Calculations on a substitutional titanium impurity at the hafnium site next to hydrogen in an interstitial position in ferroelectric orthorhombic hafnium oxide (charge -3, C1 symmetry) with HSE06 at r2SCAN's lattice yield a mean separation of the defect's hydrogen atom from 2 neighbouring hafnium atoms of 1.957 Å.